Compound  Case  Theory  Shortest bond from adsorbate N to surface Ir [Å]
N₂H₄ on θ = 0.25 ML O (fcc hollows, 2×2) on Ir(111)  non-dissociative adsorption, θ = 0.98 nm⁻²  RPBE  2.19